| Compound | Symmetry | Functional | Result |
|---|---|---|---|
| Sr3Rh2Sn4 | C2/m | DFT-r2SCAN | imaginary part of the interband dielectric function at 0.5 eV 37; imaginary part of the interband dielectric function at 0.75 eV 28; imaginary part of the interband dielectric function at 1 eV 23; imaginary part of the interband dielectric function at 1.25 eV 20; imaginary part of the interband dielectric function at 1.5 eV 17; imaginary part of the interband dielectric function at 2 eV 14 |
| Sc6SbP3S2 | C2/m, monoclinic | DFT-r2SCAN | imaginary part of the interband dielectric function at 3 eV 11; imaginary part of the interband dielectric function at 5 eV 8.4 |
| La3Al5 | Cmcm | DFT-r2SCAN | imaginary part of the interband dielectric function at 0.5 eV 65; imaginary part of the interband dielectric function at 0.75 eV 32; imaginary part of the interband dielectric function at 1 eV 28; imaginary part of the interband dielectric function at 1.25 eV 26; imaginary part of the interband dielectric function at 1.5 eV 26; imaginary part of the interband dielectric function at 2 eV 20 |
| Y2NbIr3 | P63/mmc, hexagonal | DFT-r2SCAN | imaginary part of the interband dielectric function at 0.5 eV 77; imaginary part of the interband dielectric function at 0.75 eV 30; imaginary part of the interband dielectric function at 1 eV 22; imaginary part of the interband dielectric function at 1.25 eV 24; imaginary part of the interband dielectric function at 1.5 eV 24; imaginary part of the interband dielectric function at 2 eV 22 |